DFT results

Crystal & Space group & System & Method & Remark & Result \\
\hline
dysprosium-doped zinc blende AlN, 8.33 at.% on the cation sublattice & - & stress-free, Al44Dy4N48 SQS supercell, one configuration & PBEsol & not checked against measurements & a-axis length 4.447 Å \\
beta-Si3N4 & P6_3/m & missing N atom neighboring a Si antisite on the N site, 3-fold Si-coordinated N site (mean distance 1.74 Å) and 3-fold Si-coordinated N site (mean distance 1.74 Å), total magnetic moment 1 μB for q = -1 and 0 μB for q = -2 & DD-r2SCAN & one charge is never the lowest (negative U) & (-/2-) thermodynamic transition level above the valence band edge 4.31 eV; (-/2-) thermodynamic transition level below the conduction band edge 2.64 eV \\
first saddle point on the reaction path for Si–N bond rupture by HF in water-solvated Si(OH)3-NHCH3 (cluster model for SiCN) & - & 3 further explicit waters, etchant at 1 mol/L, associative path; at this point: Si-F forms & B3LYP-D4/C-PCM & - & length of the Si–N bond to the leaving group 1.870 Å; imaginary frequency magnitude 129 cm⁻¹; forming Si–F bond distance 2.411 Å; entering group–reaction centre–leaving group angle 179 ° \\
B2 RuGa & Pm-3m & - & PBEsol + Boltzmann transport & the same calculation in r2SCAN missed its lab check & intrinsic (phonon-limited) resistivity ρ at 295 K 10.8 μΩ cm; intrinsic (phonon-limited) resistivity ρ at 373 K 13.8 μΩ cm; intrinsic (phonon-limited) resistivity ρ at 673 K 24.9 μΩ cm \\
Al(CH3)2Cl2/γ-TiAl(110) (Al-terminated) & - & - & optB88-vdW//rev-vdW-DF2 & the same calculation in rev-vdW-DF2 missed its lab check; some starts fell apart, so it may be short-lived & energy of formation from Al(s), CH4(g), HCl(g) and H2(g) -2.88 eV \\
the gas-phase reaction Al(C2H5)2(MeCp) → AlH(C2H5)(MeCp) + C2H4 & - & - & r2SCAN-D4//PBE0-D3(BJ) & the same calculation in ωB97M-V missed its lab check & ΔH_298K of reaction 118.4 kJ mol⁻¹ \\
layered hexagonal (held flat) GaN with Y on 8.33% of the cation sites & - & clamped to the wurtzite phase's (0001) plane at -3% biaxial strain, one quasi-random Ga44Y4N48 cell & PBEsol & not checked against measurements & ΔE relative to the wurtzite film 582.0 meV per formula unit \\
Σ = 3 (110)/(114) asymmetrical tilt boundary about [1-10] in germanium with the diamond cubic structure & - & - & r2SCAN & may depend on the cell's size & distance of closest approach between Ge atoms 2.40 Å \\